HSE run on trigonal La2O3 (lanthanum oxide) (P-3m1), interstitial sodium (Na_i) diffusion, hexagonal, charge state +1 finished: migration barrier (within the (0 0 1) plane) = 1.45 eV
r²SCAN with HSE06 band edges run on tetragonal Ba2HfO4 (I4/mmm), samarium substituting for barium (SmBa), in the growth limit that most favours this defect (remark: further charges may be stable) finished: formation energy with Fermi level in mid gap = -0.42 eV
HSE run on NaSr3SbO6 (R-3c), (01-12) surface, ending in half a plane of NaSr over O, from the bulk band edges finished: ionization potential = 3.95 eV
RPA+ on HSE06's orbitals run on BN (boron nitride), interstitial bromine (Br_i) diffusion, hexagonal, charge state -1 (remark: this method missed its lab check) finished: migration barrier (within the (0 0 1) plane) = 0.18 eV